1. quartz-type boron phosphate, at 300 K: r²SCAN median MFP of heat-carrying phonons 33 nm, median heat-carrier speed 4.5 km s⁻¹, median relaxation time τ of the heat carriers 7.3 ps
2. AuPS2 (Pm), at 600 K: r2SCAN+rVV10 median MFP of heat-carrying phonons 11 nm, median heat-carrier speed 3.2 km s⁻¹, median relaxation time τ of the heat carriers 2.8 ps
3. PdTl2Rb2O6 (C2/m), at 600 K: r²SCAN median MFP of heat-carrying phonons 10 nm, median heat-carrier speed 2.2 km s⁻¹, median relaxation time τ of the heat carriers 4.4 ps
4. NbCa2N3 (Cmc2_1), at 600 K: r²SCAN median MFP of heat-carrying phonons 28 nm, median heat-carrier speed 3.9 km s⁻¹, median relaxation time τ of the heat carriers 6.0 ps
5. Cu2La2O5 (C2/m), at 600 K: r²SCAN median MFP of heat-carrying phonons 13 nm, median heat-carrier speed 2.8 km s⁻¹, median relaxation time τ of the heat carriers 4.1 ps
6. molybdenum, at 300 K: r²SCAN median MFP of heat-carrying phonons 100 nm, median heat-carrier speed 3.0 km s⁻¹, median relaxation time τ of the heat carriers 26 ps
7. FeYBa2O6 (Fm-3m), at 600 K: r2SCAN+U median MFP of heat-carrying phonons 15 nm, median heat-carrier speed 2.9 km s⁻¹, median relaxation time τ of the heat carriers 5.0 ps
8. HoCsSiS4 (P2_12_12_1), at 300 K: r2SCAN+rVV10 median MFP of heat-carrying phonons 13 nm, median heat-carrier speed 1.6 km s⁻¹, median relaxation time τ of the heat carriers 8.6 ps
9. Tm2O2CN2 (P-3m1), at 300 K: r²SCAN median MFP of heat-carrying phonons 28 nm, median heat-carrier speed 2.6 km s⁻¹, median relaxation time τ of the heat carriers 10 ps
10. BiLuO3 (Pnma), at 300 K: r²SCAN median MFP of heat-carrying phonons 30 nm, median heat-carrier speed 2.0 km s⁻¹, median relaxation time τ of the heat carriers 15 ps
11. HP2-SiS2 (P21/c), at 600 K: r²SCAN median MFP of heat-carrying phonons 18 nm, median heat-carrier speed 2.3 km s⁻¹, median relaxation time τ of the heat carriers 7.3 ps
12. Rb3SbS3 (P213), at 300 K: r2SCAN+rVV10 median MFP of heat-carrying phonons 13 nm, median heat-carrier speed 1.4 km s⁻¹, median relaxation time τ of the heat carriers 6.6 ps